According to HISS, monoclinic HfZrS$_{2}$Se$_{2}$ (P2$_{1}$/m) has a calculated band gap of 1.69 eV.

According to r2SCAN-L, a neutral Zn vacancy in Y2CuZnAs2O2 (P-4m2) (32-atom cell, from the pure elements) (remark: doubtful: it includes the strain energy of another functional's geometry) has a formation energy of 1.74 eV.

At the v2-sregTM level, the rhombohedral Pd$_{3}$Te$_{4}$ (10$\bar{1}$1) surface (R$\bar{3}$m) (3.5 Å slab) shows a density of states within about 0.2 eV of the Fermi level of 0.344 states/eV per atom.

According to DFT (r2SCAN), a neutral missing magnesium atom (site 3 of 3) in monoclinic Mg$_{3}$GaAlN$_{4}$ (Cc) (36-atom host supercell) has a mean outward shift of the defect site's first shell of neighbours of -0.042 Å and a largest shift of a host atom of 0.372 Å.

At the OFR2 level, a neutral missing nitrogen atom (site 1 of 3) in monoclinic Hf$_{6}$CN$_{5}$ (P2/m) (24-atom host supercell) shows a density of states within about 0.4 eV of the Fermi level of 0.300 states/eV per atom.

At the hybrid DFT (HSE06) level, the orthorhombic Ru$_{3}$Ga$_{2}$Al (100) surface (Cmmm) (6.3 Å slab) shows a work function of 4.78 eV.

At the DFT (PBEsol) level, phosphorus substituting for carbon in orthorhombic W$_{2}$C (Pbcn) (substituted fraction x = 1/8) shows a density of states within about 0.4 eV of the Fermi level of 0.512 states/eV per atom.

At the DFT (r2SCAN) level, fluorine substituting for boron in tetragonal Cr$_{2}$B (I4/mcm) (substituted fraction x = 1/8) shows a density of states within about 0.4 eV of the Fermi level of 0.934 states/eV per atom.